Calculated properties

| compound | theory | shortest Bi-C distance (centre to ligand) [Å] | longest Bi-C distance (centre to ligand) [Å] | Bi-N distance (centre to ligand) [Å] | intrinsic atomic orbital charge on the central Bi [e] | Bader charge on the central Bi [e] |
|---|---|---|---|---|---|---|
| gaseous BiMe2(NHtBu) | PBE0-D3(BJ) | 2.240 | 2.256 | 2.152 | 0.85 | 1.12 |